DFT results

Al2CuPt3 (space group P3m1), (0001) plane strained biaxially by +1.2%
functional: EAM (force field)
remark: doubtful: it relaxed to a cell whose proportions differ from the given one's by over 8%
volume per atom: 14.7 A^3/atom

Cu3MnAu8 (space group C2/m)
functional: PBEsol
Poisson's ratio (Voigt–Reuss–Hill average): 0.396
polycrystalline longitudinal sound velocity: 3.610 km/s
transverse acoustic velocity v_T in polycrystalline form: 1.496 km/s
θ_D from elastic constants: 202.5 K

Sn2AuCu2Ag (space group I4mm)
functional: PET-OMat-S (machine-learned potential)
lowest optical-branch frequency at the BZ center (negative for an imaginary mode): 49.48 cm-1

AlBr2 (space group C2/m)
functional: rVV10
remark: doubtful: it relaxed to a cell whose proportions differ from the given one's by over 8%
calculated band gap E_g: 2.70 eV

AuGaSe2 (space group R-3m)
functional: optB88-vdW
remark: doubtful: it includes the strain energy of another functional's geometry
E_f: -0.24 eV atom⁻¹

ilmenite-type ZnSiO3 (space group R-3), -2.25% uniaxial strain along [1-100], other dimensions held
functional: rigid-ion Morse (force field)
lowest optical-branch frequency at the BZ center (negative for an imaginary mode): 165.2 cm-1

Nb2MoTaTi2C6 (space group C2), -1.5% biaxial (001) strain at constant perpendicular cell length
functional: PBEsol
lowest optical-branch frequency at the BZ center (negative for an imaginary mode): 122.2 cm-1

Ni3FeAl4 (space group P4/mmm)
functional: HSE06
E_f: -0.50 eV atom⁻¹

Ga2Al5P4Bi3 (space group R3m)
functional: rev-vdW-DF2
remark: doubtful: it includes the strain energy of another functional's geometry
E_f: -0.20 eV atom⁻¹

AlNi2Co (space group R-3m)
functional: HSE06
magnetic moment per atom: 0.69 Bohr magnetons per atom

lanthanum cobaltate (space group Imma), same cell size and shape as LaAlO3
functional: HSE06
max. atomic spin moment m_s: 0.042 μB

CuCsC2 (space group P4/mmm)
functional: PET-OMat-S (machine-learned potential)
bulk modulus B: 29 GPa